Simulation summary

We ran r2SCAN+rVV10 on Sr₁₄Sn₃As₁₂ (R3) and found that its elastic constant (C15) is 0.7 GPa.
When Ba₂Ca₂Bi₃ (C2/m) is calculated with r2SCAN+rVV10, the elastic constant (C11) is 41.4 GPa, the elastic constant (C12) is 20.2 GPa, the elastic constant (C13) is 14.6 GPa, the elastic constant (C22) is 54.7 GPa, the elastic constant (C23) is 24.5 GPa and the elastic constant (C33) is 50.2 GPa.
When La3Te2S (C2/m) is calculated with r2SCAN+rVV10, the elastic constant (C46) is 26.6 GPa.
When DyGa (Cmcm) is calculated with r²SCAN, the elastic constant (C44) is 44.9 GPa, the elastic constant (C55) is 75.5 GPa and the elastic constant (C66) is 43.9 GPa.
We ran r²SCAN on SrV₃O₉ (C222₁) and found that its elastic constant (C11) is 85.1 GPa, its elastic constant (C12) is 28.6 GPa, its elastic constant (C13) is 10.0 GPa, its elastic constant (C22) is 49.8 GPa, its elastic constant (C23) is 6.4 GPa and its elastic constant (C33) is 48.9 GPa.
We ran r²SCAN on Ni₄Pt₇ (P1̄) and found that its elastic constant (C24) is 3.8 GPa, its elastic constant (C25) is 5.7 GPa, its elastic constant (C26) is -19.2 GPa, its elastic constant (C34) is -17.5 GPa, its elastic constant (C35) is 5.4 GPa and its elastic constant (C36) is 24.3 GPa.
When Ca2PbAlF9 (P-1) is calculated with r2SCAN+rVV10, the elastic constant (C45) is -6.0 GPa, the elastic constant (C46) is 3.9 GPa and the elastic constant (C56) is -4.4 GPa.
We ran r2SCAN+rVV10 on Ba3Al2Bi4 (C2/c) and found that its elastic constant (C46) is -4.3 GPa.
When Bi₂O₃ (Pbcn) is calculated with r2SCAN+rVV10 (remark: elastically unstable), the elastic constant (C44) is 45.8 GPa, the elastic constant (C55) is 1.1 GPa and the elastic constant (C66) is -1.6 GPa.
When La₄ScTe₅ (R3̄m) is calculated with r2SCAN+rVV10, the elastic constant (C11) is 94.2 GPa, the elastic constant (C12) is 33.2 GPa, the elastic constant (C13) is 56.5 GPa, the elastic constant (C33) is 78.7 GPa, the elastic constant (C44) is 50.6 GPa and the elastic constant (C14) is 27.3 GPa.
When Ti₂TaSe₆ (C2/m) is calculated with r2SCAN+rVV10, the elastic constant (C11) is 44.4 GPa, the elastic constant (C12) is 18.3 GPa, the elastic constant (C13) is 40.2 GPa, the elastic constant (C22) is 127 GPa, the elastic constant (C23) is 20.2 GPa and the elastic constant (C33) is 64.6 GPa.
We ran r2SCAN+rVV10 on C₁₈H₃₀CoN₈O₁₀ (P1̄) and found that its elastic constant (C44) is 6.6 GPa, its elastic constant (C55) is 13.6 GPa, its elastic constant (C66) is 7.5 GPa, its elastic constant (C14) is -2.6 GPa, its elastic constant (C15) is -14.1 GPa and its elastic constant (C16) is 0.9 GPa.
We ran r²SCAN on RhPSe (Pca2₁) and found that its elastic constant (C11) is 343 GPa, its elastic constant (C12) is 66.7 GPa, its elastic constant (C13) is 66.2 GPa, its elastic constant (C22) is 311 GPa, its elastic constant (C23) is 62.5 GPa and its elastic constant (C33) is 349 GPa.
When Y₃ScP₄ (P2/c) is calculated with r²SCAN, the elastic constant (C11) is 174 GPa, the elastic constant (C12) is 45.2 GPa, the elastic constant (C13) is 57.0 GPa, the elastic constant (C22) is 173 GPa, the elastic constant (C23) is 57.1 GPa and the elastic constant (C33) is 162 GPa.
When Sr₆InCr(BO₃)₆ (R3̄) is calculated with r2SCAN+U, the elastic constant (C11) is 150 GPa, the elastic constant (C12) is 53.5 GPa, the elastic constant (C13) is 66.3 GPa, the elastic constant (C33) is 218 GPa, the elastic constant (C44) is 52.9 GPa and the elastic constant (C14) is 0.8 GPa.
We ran r2SCAN+rVV10 on EuSe (Pm-3m) and found that its elastic constant (C11) is 140 GPa, its elastic constant (C12) is 10.8 GPa and its elastic constant (C44) is 7.9 GPa.